Crystal & Space group & System & Theory & Remark & Result \\
\hline
reaction Co(iPr-dad)2* → Co(CH3CH(CH3)NCHCNCH(CH3)CH3)(iPr-dad)* + H* on Co/Si-terminated CoSi(100) precovered with 20.5 Co per nm² & - & 1.56 nm² cell, iPr-dad: 1,4-diisopropyl-1,4-diazabutadiene & rev-vdW-DF2 & the surface itself rearranges; DFT didn't follow the whole path & rigid-slab imaginary frequency at the first-order saddle point, given as a positive number 698 cm^-1; Bader charge on the adsorbate in the transition state (net) -1.23 e; zero-point energy correction to the forward activation energy -0.08 eV \\
Al$_3$Os$_2$ & I4/mmm, No. 139 & O$_\text{i}$-V$_\text{Al}$ pair, vacancy on the 2a Al site & PBEsol & not checked against measurements; a lower pair with a displaced host atom isn't counted; only metastable, as the same atoms are lower as a pair & ΔE$_f$ relative to the most stable O site (Os-rich limit set by E$_f$ = 0 for a native defect) 2.57 eV; ΔE$_f$ relative to the most stable O site (Al-rich limit set by E$_f$ = 0 for a native defect) 5.32 eV; relative formation energy of O (most stable site = 0) at chemical potentials midway between the two limits 3.94 eV \\
orthorhombic perovskite ZrPbO$_3$ & Pbam, No. 55 & C$_\text{i}$ defect, with the pure elements as reservoirs & r²SCAN with HSE06 band edges & a lower state may be missing; not checked against measurements & defect formation energy at mid-gap 2.17 eV; energetically most favorable charge state, Fermi level halfway between VBM and CBM 4 e \\
gas-phase dissociative electron attachment e⁻ + Sc(NMe2)3 → Sc(NMe2)2⁻ + NMe2 & - & - & B2GP-PLYP-D3(BJ)//ωB97X-D3(BJ) & not checked against measurements & thermochemical threshold E$_{th}$(0 K) 3.22 eV \\
the gas-phase ligand exchange Hf(C2H5)Cl3 + Zn(C2H5)2 → Hf(C2H5)2Cl2 + Zn(C2H5)Cl & - & - & PBE0-D3(BJ)//ωB97X-D3(BJ) & not checked against measurements & enthalpy change from reactants to products at 298 K 34.4 kJ/mol \\
calcium-doped HfO$_2$ in the polar Pca2_1 phase, Ca on 6.25% of cation sites with compensating V_O on 3.12% of O sites & - & (001) film at -2% biaxial strain, one quasi-random Hf30Ca2O62 cell, uniform polarization reversal with the polar and spacer layers swapping roles & HSE06 on r²SCAN+rVV10 geometries & not checked against measurements & ferroelectric switching barrier 71.9 meV per formula unit \\
vacancy-compensated La-doped Zn$_{0.67}$Mg$_{0.33}$O in the layered hexagonal phase, kept flat, with 12.5% La and 6.25% vacancies per cation site & - & stress-free, one quasi-random Zn23Mg16La6O48 cell & r²SCAN+rVV10 & not checked against measurements & energy relative to the wurtzite phase 79.9 meV per formula unit \\
Si$_{0.5}$Ge$_{0.5}$(100)-2×1 with 1 ML of H (one on every dimer atom) & - & N atom (in NH2; bonded to 2 H, and to Si of the surface) of reacted NH (turned into NH2 (with H from the slab, on Si)), coverage 0.82 per nm² & HSE06 ΔSCF on r²SCAN+rVV10 geometries & not checked against measurements; one random arrangement of the alloy; other products may be lower & N 1s BE shift from N with 3 bonded H neighbors in NH$_3$ vapor -2.49 eV \\
the reaction CH3CHOH* → CH3CHO* + H* on Ni(111) & - & - & r²SCAN+rVV10//rev-vdW-DF2 & the same calculation in rev-vdW-DF2 missed its lab check & intrinsic activation energy of the surface step, from the adsorbed reactant 0.80 eV \\
ordered Mg$_{0.75}$Cd$_{0.25}$Te & P$\bar{4}$3m, No. 215 & Bi$_\text{Mg}$ defect, an ordered alloy & G0W0@r²SCAN + r²SCAN+rVV10 relaxation energies & spin-orbit coupling matters here, and is left out; the host's gap may be too narrow; not converged with the cell's size; not checked against measurements & trap level E$_t$ − E$_v$ (+1/0) 2.22 eV; trap level E$_t$ − E$_v$ (0/-1) 2.64 eV \\
amorphous In-Ga-Zn oxide (In:Ga:Zn = 2:3:1) & - & In atom (bonded to 5 O; 2.50 Å from the defect) at an O vacancy with one H 6.0 Å away (charge -1; as H on metal; the missing O was bonded to 1 In and 2 Ga; the metals nearest to the vacant site are In at 2.0 Å, Zn at 2.3 Å, Ga at 2.5 Å, Ga at 3.0 Å and In at 3.1 Å) & HSE06 on r²SCAN geometries & such values missed their lab check, which had only other elements; a learned potential made the glass; it may ionize in a larger cell; metals trap two of the electrons, and in HSE06 such forms are almost never as stable as charge +1 & indium-115 quadrupolar coupling C_Q 146 MHz \\
amorphous indium zinc oxide with an atomic In:Zn ratio of 1:5 & - & O atom (bonded to 4 Zn at 1.90 to 2.07 Å), defect-free, quenched sample 3 & r2SCAN & such values missed their lab check; a learned potential made the glass & C_Q (e²qQ/h) of ¹⁷O 1.47 MHz; asymmetry parameter η of the electric field gradient tensor 0.52 \\
oxygen vacancy in 3:1:2 amorphous In-Mg-Zn oxide (In:Mg:Zn cation ratio) & - & mean over sites & HISS & a learned potential made the glass; leaves out levels buried in the valence band, so may be too shallow; some of its traps are shallow in r2SCAN, and may ionise in a larger cell & filled KS defect level referenced to the conduction-band minimum, charge 0 -1.50 eV \\
intermediate 2 of the HF$_2$⁻-induced Si-Si bond cleavage of Si(OH)$_3$-SiH(SiH$_3$)$_2$, a cluster model of silicon, in water & - & 3 further explicit waters, etchant at 1 mol/L, associative path; at this point: with the bond broken and a new group on the center & B3LYP-D4/C-PCM & - & distance between the central Si and the leaving Si 4.367 Å; interatomic distance between Si and F in the new bond 1.609 Å; new bond–leaving group bond angle 146 degrees \\
the reaction Ru(acac)2(CO)2* → Ru(CH3C(O)CHC(CH2)O)(acac)(CO)2* + H* on Al/Ru-terminated RuAl(110) & - & acac: acetylacetonate & optB88-vdW//rev-vdW-DF2 & the same calculation in rev-vdW-DF2 missed its lab check & intrinsic activation energy of the surface step, from the adsorbed reactant 0.09 eV; transition-state level on the energy profile, with the gas-phase reactant as zero -2.91 eV \\
the gas-phase dissociative ionization e⁻ + TaCl3(OiPr)2 → TaCl2(OiPr)2⁺ + Cl + 2 e⁻ & - & - & B2GP-PLYP-D3(BJ)//ωB97X-D3(BJ) & not checked against measurements & thermochemical threshold E$_{th}$(0 K) 9.64 eV \\
gaseous Cr(CO)4(N2)⁻ & - & doublet, anion of: tetracarbonyl(dinitrogen)chromium & ωB97X-D3(BJ) & - & highest integrated spin density on one carbonyl ligand (Hirshfeld partitioning) 0.16; Hirshfeld spin population on the dinitrogen ligand 0.19 \\
α-Al$_2$O$_3$ & R$\bar{3}$c, No. 167 & Cl$_\text{O}$ defect, net spin 1 μB at charge 0 and 0 μB at charge -1 & r²SCAN + one-dimensional multiphonon theory with HSE06 coupling & one charge is never the lowest (negative U); such values missed their lab check badly, and real capture can be far faster & direct MPE electron capture cross section at 300 K (initial charge 0) 9.8e-16 cm² \\
SiO$_2$/Si$_{0.75}$Ge$_{0.25}$(110) stack with the Si$_{0.75}$Ge$_{0.25}$ coherently strained to silicon & - & O atom (bonded to 2 H at 0.97 to 1.03 Å and 1 Si at 1.76 Å; bonded to the added H; 5.8 Å into the amorphous SiO2 from the interface) at interstitial H (charge +1; 4.9 Å into the amorphous SiO2 from the interface) in a stack & HSE06 & one small model of the interface & IAO partial charge on O in the ground state -0.67 e \\
B3-type ZnO with cation-site occupancies of 4.17% Li and 4.17% Sc & - & stress-free, one quasi-random Zn44Li2Sc2O48 cell & r²SCAN+rVV10 & - & mean Bader net atomic charge on zinc 1.28 e; mean Bader net atomic charge on scandium 2.01 e; mean Bader net atomic charge on lithium 0.89 e; mean Bader net atomic charge on oxygen -1.29 e \\
grain boundary diffusion of O in bcc Nb along the Σ5(210)[001] symmetric tilt boundary & - & - & RPBE & the same calculation in r2SCAN missed its lab check & activation enthalpy of diffusion in the [001] direction, including any defect formation enthalpy 0.95 eV; activation enthalpy of diffusion in the [1$\bar{2}$0] direction, including any defect formation enthalpy 1.41 eV; change in diffusion activation energy from bulk to boundary (direction of lowest activation energy) 0.02 eV; Q$_{gb}$,min − Q$_{bulk}$ + E$_{seg}$ -0.35 eV \\
Ru & P6$_3$/mmc, No. 194 & substitutional-interstitial Cu-C pair (Cu on the Ru site), 96-site supercell, 4.48 Å apart, sharing 1 host neighbour, C beside 6 Ru & r2SCAN & - & minimum C-Ru distance 1.96 Å \\
cubic Y$_2$O$_3$ & Ia$\bar{3}$, No. 206 & Ca$_\text{Y}$-Zr$_\text{Y}$ pair, charge -1, spin 1/2, on the Y site with 6 O at a mean 2.28 Å and the Y site with 6 O at a mean 2.28 Å, about C1 symmetry, nucleus: Zr with 6 O at 2.14 to 2.29 Å, part of the defect and with the most spin & PBEsol on HSE06 geometries & hardly checked against measurements for such a metal; the isotropic part is numerically unsure by about 3 MHz; the isotropic part lacks core polarization & isotropic component of the ⁹¹Zr hyperfine tensor -23.1 MHz \\
monoclinic HfO2 & P21/c & W on Hf's site next to Zr on Hf's site, charge 0, spin 1, about C1 symmetry, nucleus: Hf with 7 O at 2.04 to 2.24 Å, 3.4 Å from the atom with the most spin & HSE06 & hardly checked against measurements for such a metal; the isotropic part lacks core polarization & isotropic hyperfine coupling constant of ¹⁷⁷Hf 6.04 MHz; ¹⁷⁷Hf dipolar HFC A$_{dip}$ (A∥ = A$_{iso}$ + 2A_dip) 0.23 MHz \\
β-Ga2O3 & C2/m & Zr on Ga's site next to interstitial O, in its lowest form at each charge & HSE06 & not checked against measurements & change in charged-state formation energy at E$_F$ = VBM, q = -1, hydrostatic ΔV/V = -1.5% 323 meV; change in charged-state formation energy at E$_F$ = VBM, q = -1, hydrostatic ΔV/V = +1.5% -313 meV; formation energy at -2% (001) biaxial strain relative to the unstrained crystal, charge state -1, Fermi level at the valence band maximum 620 meV; formation energy at +2% (001) biaxial strain relative to the unstrained crystal, charge state -1, Fermi level at the valence band maximum -714 meV; formation energy change ΔE$_{form}$ at the VBM for defect charge -1 (uniaxial stress ∥ [100], -1% strain) 56 meV; formation energy change ΔE$_{form}$ at the VBM for defect charge -1 (uniaxial stress ∥ [100], +1% strain) -59 meV \\
pristine (001) facet of monoclinic-phase ZrO$_2$ & - & etch step *OH + *OH → *O + H2O(g) (H2O forming from OH and a neighbouring OH; once the site has reacted with 2 HF), 1.07 nm² cell & transition-state theory on rev-vdW-DF2//r²SCAN+rVV10 & not checked against measurements; the initial surface may have a lower form; the products lie above the transition state; the surface is metastable, as it has a lower form & decadic logarithm of the rate coefficient in s⁻¹ for passage over the barrier at 25 °C -3.1; decadic logarithm of the rate coefficient in s⁻¹ for passage over the barrier at 250 °C 3.9; decadic logarithm of the rate coefficient in s⁻¹ for passage over the barrier at 600 °C 7.6 \\
GaAs & - & Pt$_\text{Ga}$ defect, charge 0, spin 3/2, about Td symmetry, nucleus: As with 4 Ga at 2.45 to 2.46 Å, 6.18 Å from the atom with the most spin, mean of 12 alike & r²SCAN on HSE06 geometries & the ground state is unsure; the isotropic part lacks core polarization; in a test radical the isotropic part was over 25% off the all-electron value & Fermi contact hyperfine constant of ⁷⁵As 16.3 MHz; ⁷⁵As dipolar hyperfine coupling A$_{dip}$ (A∥ = A$_{iso}$ + 2A_dip) 3.95 MHz \\
polar Pca2_1 Hf$_{0.5}$Zr$_{0.5}$O$_2$(001) slab between the (110) faces of two tungsten electrodes shorted together & - & 8 cation planes thick, ordered alloy, at -1% biaxial strain, bcc W strained to fit the film, abrupt single-domain model, polarization counted from cubic fluorite & RPBE on r²SCAN+rVV10 geometries & the same calculation in r2SCAN+rVV10 missed its lab check; includes any change in the interface's bonding & change in electron Schottky barrier height on polarization reversal (P away from minus toward the electrode) -0.38 eV \\
a Si vacancy with added 4 H near the interface of amorphous SiO2 on amorphous InGaZnO4 & - & 1.8 Å into the amorphous SiO2 from interface 1 & r2SCAN & one site in one model; includes a wider rearrangement of the stack; an unsure charge correction; not checked against measurements & total energy gain from adding 4 free H atoms, with the Fermi level at the bottom of the conduction band of amorphous InGaZnO$_4$ 16.67 eV \\
H-passivated diamond(111) with a single H on each top-layer C & - & band of the rock of CH3 bonded to N (the highest in wavenumber of 4 such; 3 modes per cell) at the reacting site after the step C-H* + Hf(NMe2)4 → C-Hf(NMe2)3* + HNMe2, 0.9 nm² cell & r²SCAN+rVV10 & not checked against measurements; the product may have lower forms & infrared band strength per cell for out-of-plane polarisation 9.7 km/mol \\
Cl-modified TiN(100) (N → 3 Cl, 2.8 per nm²), initially bare & - & recoil ejection of TiCl4 from the surface, kick along the outward normal to the group TiCl4 as a whole with ligands that it shared with its neighbours, which has 1 Ti-N and 4 Cl-Ti bonds to the surface and whose Ti lies 0.48 Å below the highest atom, 0.71 nm² cell at 0 K & r²SCAN+rVV10 on r²SCAN geometries & not checked against measurements & unrelaxed removal energy of neutral TiCl$_4$ (all atoms fixed) 8.18 eV \\
4H-SiC & P63mc & Tc on Si's site, 4H polytype, charge 0, spin 1/2, on the quasi-cubic site of Si, about C1 symmetry, nucleus: Si with 4 C at 1.87 to 1.89 Å, 3.1 Å from the atom with the most spin & r²SCAN on HSE06 geometries & - & N↑ − N↓ in the atom's Voronoi cell 0.010 electrons \\